Calculated properties

trirutile NiSb2O6, gap: own, wavelength: 273, period: 110, width: 33, height: 165 by r²SCAN+U, with independent particles => film refractive index at 273 nm 2.28, k_film(273 nm) 0.41
U3Ni3Sn4 in #220 by DFT (r2SCAN) => net magnetic moment μ 0.00 μB per atom